First-principles data

formula	functional	nearest Se neighbor distance at the minimum-energy binding site [angstrom]	elevation above the unadsorbed surface's outermost atom at the energetically lowest site [angstrom]	Bader charge at the most stable site [e]	size of the adatom's Hirshfeld spin moment at its lowest-energy binding site [Bohr magnetons]
Au monomer on monolayer WSe₂	r2SCAN+rVV10	2.53	2.24	-0.13	0.62